Calculated properties

Task: estimate the DFT-r2SCAN result for Y₆Fe₂Ga (Immm).
Answer: incompressibility 54 GPa